Simulation summary

Compound & Space group & Case & Functional & Remark & Result & expt. \\
\hline
zinc telluride (ZnTe) & - & [110]–[001] shear strain: +3.38% & DD-PBE0 & - & calculated lowest direct band-gap energy E_dir 1.710 eV & unstrained ZnTe (F-43m): band gap = 2.26 eV (298 K) \\
monoclinic Mn2Ag2AsS6 & C2/m & non-spin-polarized & DFT-PBEsol & - & mean density of states in a window of roughly ±0.4 eV centred on E_F 0.526 states/eV per atom; energy difference ΔE with respect to the ferromagnetically initialised state 77.80 meV per Mn atom & - \\
monoclinic TiPd2Au4 & C2/m & - & EAM (force field) & - & bulk modulus K 157 GPa & - \\
rhombohedral HgAl4P4Te & R3m & - & DFT-r2SCAN & - & crystallographic density D_x 4.078 g/cc; mean nearest-neighbour (NN) spacing 2.413 angstrom; lattice parameter a 3.961 angstrom; length of lattice vector c 50.36 angstrom; average nearest-neighbor distance at the 4-coordinate Al site 2.412 angstrom & - \\
triclinic ordered InAs0.4P0.4Sb0.2 & P1 & ordered, space group P1, 56% unlike pairs & MACE-MPA-0 (machine-learned potential) & - & energy per atom referenced to the P1-ordered phase with 67% unlike pairs 1.158 meV atom⁻¹ & - \\
tetragonal Pb4MgSe2Te3 & I4mm & - & DFT-PBEsol & without LO-TO splitting & maximum zone-center phonon frequency (no LO-TO splitting) 204 cm^-1 & - \\
triclinic C8H7BrO2Ru & P-1 & under 2 GPa & r2SCAN+D3(BJ) & - & distance from hydrogen to the furthest atom in its first coordination sphere 1.091 angstrom; volume change -12.13 % & - \\
stannite copper zinc silicon sulfide & I-42m & +1.6% (110) biaxial strain & DFT-r2SCAN & - & lattice parameter a 5.234 angstrom; length of lattice vector c 10.65 angstrom; crystallographic density D_x 3.970 g/cc; mean nearest-neighbour (NN) spacing 2.218 angstrom; smallest first-neighbour distance of zinc 2.353 angstrom; distance from zinc to the furthest atom in its first coordination sphere 2.384 angstrom & unstrained Cu2ZnSiS4 (orthorhombic wurtz-stannite, Pmn21): density = 3.97 g/cm³ (calculated from X-ray cell) \\